r²SCAN gives NaCu4Zn5Sn2(101) surface [P4/mbm] a work function Φ of 4.05 eV.

r²SCAN predicts that Ni3B(021) surface [Pnma] (NM calculation) has a work function Φ of 4.97 eV.

r²SCAN+rVV10 gives TiSb2(100) surface [Pnma] a work function Φ of 4.68 eV.

r²SCAN+rVV10 gives BaLa2O2N(01-12) surface [P-3m1] a work function Φ of 2.40 eV.

r²SCAN predicts that Os3Ir(10-10) surface [P6_3/mmc] has a work function Φ of 5.24 eV.

r²SCAN gives the (110) surface of Ca9Nb2O9 [I4/mmm] a work function Φ of 1.85 eV.

r²SCAN gives Zr6Sn2C(010) surface [P2_1/c] a work function Φ of 3.37 eV.

r²SCAN predicts that Li4YbMg4(310) surface [I4/mmm] has a work function Φ of 2.94 eV.